Computed values

Hg0.0625Zn0.9375Se0.1875Te0.8125/In0.375Al0.625P0.125Sb0.875 heterojunction, strained to InAs (110) by HSE06 + SOC -> VBM of Hg0.0625Zn0.9375Se0.1875Te0.8125 relative to In0.375Al0.625P0.125Sb0.875 -0.638 eV, calculated bandgap of Hg0.0625Zn0.9375Se0.1875Te0.8125 1.615 eV, calculated bandgap of In0.375Al0.625P0.125Sb0.875 1.103 eV
K0.5Na0.5Ta0.75Nb0.25O3/LaSc0.25Al0.75O3 heterojunction, strained to K0.5Na0.5Ta0.75Nb0.25O3 (001) by a dielectric-dependent hybrid + SOC -> VBM of K0.5Na0.5Ta0.75Nb0.25O3 relative to LaSc0.25Al0.75O3 -0.121 eV, calculated bandgap of K0.5Na0.5Ta0.75Nb0.25O3 3.631 eV, calculated bandgap of LaSc0.25Al0.75O3 6.044 eV
Ge/In0.0625Ga0.9375As0.9375P0.0625 heterojunction, strained to GaAs (110) by HSE06 + SOC -> VBM of Ge relative to In0.0625Ga0.9375As0.9375P0.0625 0.573 eV, calculated bandgap of Ge 0.711 eV, calculated bandgap of In0.0625Ga0.9375As0.9375P0.0625 1.253 eV
Sr0.5Ba0.5ZrO3/Sr0.5Ba0.5HfO3 heterojunction, strained to BaSnO3 (001) by a dielectric-dependent hybrid + SOC -> VBM of Sr0.5Ba0.5ZrO3 relative to Sr0.5Ba0.5HfO3 0.027 eV, calculated bandgap of Sr0.5Ba0.5ZrO3 5.492 eV, calculated bandgap of Sr0.5Ba0.5HfO3 6.001 eV
β-Al1.5In0.25Ga0.25O3/β-Al1.25In0.25Ga0.5O3 heterojunction, strained to β-Ga2O3 (010) by a dielectric-dependent hybrid + SOC (remark: this method failed a lab check: barrier for holes) -> VBM of β-Al1.5In0.25Ga0.25O3 relative to β-Al1.25In0.25Ga0.5O3 -0.047 eV
β-Al1.5In0.25Ga0.25O3/β-In0.25Al0.75GaO3 heterojunction, strained to β-In0.25Al0.75GaO3 (010) by a dielectric-dependent hybrid + SOC (remark: this method failed a lab check: barrier for holes) -> VBM of β-Al1.5In0.25Ga0.25O3 relative to β-In0.25Al0.75GaO3 -0.180 eV
Zn0.875Mg0.125O/Zn0.625Mg0.375O heterojunction, strained to ZnO (0001) by HSE06 + SOC (remark: this method failed a lab check: barrier for holes) -> VBM of Zn0.875Mg0.125O relative to Zn0.625Mg0.375O 0.223 eV
YAlO3/LaAlO3 on LaAlO3(001) by a dielectric-dependent hybrid + SOC -> VBM of YAlO3 relative to LaAlO3 -0.252 eV, calculated bandgap of YAlO3 7.878 eV, calculated bandgap of LaAlO3 5.680 eV
Mg0.875Cd0.125S/Ge heterojunction, strained to Ge (110) by HSE06 + SOC -> VBM of Mg0.875Cd0.125S relative to Ge -2.986 eV, calculated bandgap of Mg0.875Cd0.125S 4.055 eV, calculated bandgap of Ge 0.716 eV
β-Ga1.5Al0.5O3/β-Ga0.5Al1.5O3 heterojunction, strained to β-Al1.25Ga0.75O3 (001) by a dielectric-dependent hybrid + SOC (remark: this method failed a lab check: barrier for holes) -> VBM of β-Ga1.5Al0.5O3 relative to β-Ga0.5Al1.5O3 0.253 eV
GaAs/Hg0.3125Mg0.6875S on GaAs(110) by HSE06 + SOC -> VBM of GaAs relative to Hg0.3125Mg0.6875S 1.595 eV, calculated bandgap of GaAs 1.304 eV, calculated bandgap of Hg0.3125Mg0.6875S 2.590 eV
Sr0.5Ba0.5TiO3/Ca0.5Ba0.5HfO3 heterojunction, strained to K0.5Ag0.5NbO3 (001) by a dielectric-dependent hybrid + SOC -> VBM of Sr0.5Ba0.5TiO3 relative to Ca0.5Ba0.5HfO3 0.594 eV, calculated bandgap of Sr0.5Ba0.5TiO3 3.271 eV, calculated bandgap of Ca0.5Ba0.5HfO3 5.861 eV